First-principles data

With DFT (r2SCAN), we obtain for Au2In [I4/mmm] a cell length a of 3.723 Å and a c-axis lattice parameter of 8.417 Å. Calculations on the (11-20) surface of KNaPH [P3m1] (9.9 Å film) with DFT (r2SCAN) yield a γ_surf of 0.45 J m-2. Calculations on the (010) facet of SrCa2In2Ge [Cmcm] (17.5 Å film) with HISS (remark: doubtful: it includes the strain energy of another functional's geometry) yield a γ_surf of 0.43 J m-2. Calculations on neutral Al on the Ru site (AlRu) in Mo5RuAl2 [P-4m2] (32-atom cell) with DFT (PBEsol) yield a density of electronic states g(E) within roughly 0.4 eV on either side of the Fermi level of 0.547 states/eV per atom. Calculations on CoPtCu2 [I-4m2] with DFT (r2SCAN) (remark: doubtful: the run may have ended in a false, metastable or unconverged electronic or spin state) yield a net magnetization of 0.59 μB per atom. With DFT (LDA), we obtain for the (100) facet of CoCuAl [P21/m] (11.5 Å film) a density of electronic states g(E) within roughly 0.2 eV on either side of the Fermi level of 1.012 states/eV per atom, a spin polarization near the Fermi level of -57.65 % and a max. atomic spin moment m_s of 1.263 μB. Calculations on the (10-10) facet of Ti2Al [P-62m] (8.7 Å film) with DFT (LDA) yield a calculated electronic band gap of 0.00 eV. With hybrid DFT (HSE06), we obtain for the (110) facet of Ba8Au2P [C2/m] (15.9 Å film) a density of electronic states g(E) within roughly 0.2 eV on either side of the Fermi level of 0.803 states/eV per atom. Calculations on Ge substituting for Ga in TlGaO2 [C2/m] (1 in 6) with DFT (r2SCAN) yield a cell length a of 10.47 Å, a lattice constant b of 3.355 Å and an avg. dopant–NN distance (5 neighbors) of 1.858 Å. With r2SCAN+D3(BJ), we obtain for a substitutional Cl impurity at the Se site (ClSe) (site 1 of 3) in Ga8Se3S5 [P1] (1 in 6) a substitution energy E_sub of 0.76 eV. Calculations on a substitutional Al impurity at the Sn site (AlSn) in TiRuIrSn [I-4m2] (1 in 8) with vdW-DF2 yield a density of electronic states g(E) within roughly 0.4 eV on either side of the Fermi level of 0.396 states/eV per atom. With DFT (LDA), we obtain for Cu2CrS4 [P-42m] a calculated direct gap E_g,dir of 0.518 eV. With DFT (r2SCAN), we obtain for a substitutional Mo impurity at the Sc site (MoSc) in LaSc2O4 [I41/amd] (1 in 8) (remark: doubtful) a max. atomic spin moment m_s of 1.025 μB. Calculations on ZrRuIn [Cmcm] with MS-PBEl yield a density of electronic states g(E) within roughly 0.2 eV on either side of the Fermi level of 0.669 states/eV per atom. Calculations on the (101) facet of Zr4CoGa [P4/mcc] (8.3 Å film) with HSE12s (remark: doubtful: it includes the strain energy of another functional's geometry) yield a γ_surf of 1.77 J m-2. Calculations on a substitutional Ir impurity at the Co site (IrCo) in FeCoSi [Pnma] (12.5% Ir) with hybrid DFT (HSE06) yield a density of electronic states g(E) within roughly 0.4 eV on either side of the Fermi level of 0.221 states/eV per atom, a spin polarization near the Fermi level of -2.02 %, a total spin magnetic moment of the cell of 31.95 μB and a max. atomic spin moment m_s of 3.156 μB. Calculations on the (110) facet of calcium triphosphide (CaP3) [C2/m] (10.6 Å film) with DFT (r2SCAN) yield a density of electronic states g(E) within roughly 0.2 eV on either side of the Fermi level of 0.434 states/eV per atom. With hybrid DFT (HSE06), we obtain for a substitutional As impurity at the Se site (AsSe) (next to 1 Cu and 1 Nb) in KCu2NbSe4 [Pm] (1 in 16) a calculated maximum gap around the Fermi energy of 1.156 eV, a calculated energy of the lowest unoccupied state relative to the highest occupied state of 0.954 eV, a total spin magnetic moment of the cell of 1 μB and a max. atomic spin moment m_s of 0.327 μB. Calculations on a substitutional Ag impurity at the Au site (AgAu) (site 2 of 2) in Au3Cu [Pmmn] (1 in 24) with DFT (r2SCAN) yield a cell length a of 4.678 Å, a lattice constant b of 5.606 Å, a c-axis lattice parameter of 4.929 Å, an avg. dopant–NN distance (12 neighbors) of 2.842 Å and a volume change per atom of -0.039 %. Calculations on a substitutional Br impurity at the I site (BrI) in Cr2Se2ClI [Pmm2] (1 in 4) with rSCAN (remark: doubtful: it includes the strain energy of another functional's geometry) yield a substitution energy E_sub of -0.60 eV. Calculations on the (100) facet of potassium orthovanadate (K3VO4) [I-42m] (8.3 Å film) with BLYP yield a CBM depth below vacuum of 1.64 eV. With PET-OMat-S (machine-learned potential), we obtain for the (010) facet of MgCd2SSe2 [Immm] (11.0 Å film) a γ_surf of 0.24 J m-2. Calculations on the (110) facet of Ti5Ni3 [P4/mmm] (6.3 Å film) with DFT (r2SCAN) yield a calculated electronic band gap of 0.00 eV. With DFT (PBEsol), we obtain for a substitutional Li impurity at the Au site (LiAu) (8-fold site) in MgAu6 [P4/mmm] (1 in 24) a density of electronic states g(E) within roughly 0.4 eV on either side of the Fermi level of 0.275 states/eV per atom.